r²SCAN+rVV10 gives orthorhombic Rb$_2$AgNbS$_4$ (space group Pccm) a formation energy of -1.15 eV per atom.

r2SCAN meta-GGA predicts that tetragonal KHfReO$_6$ (space group P4/nmm) has a formation energy of -2.46 eV per atom.

r2SCAN meta-GGA predicts that orthorhombic LaClF$_2$ (space group Cmcm) has a formation energy of -3.93 eV per atom.

r²SCAN+U gives orthorhombic Sr$_2$Mn$_2$O$_5$ (space group Fmm2) a formation energy of -2.49 eV per atom.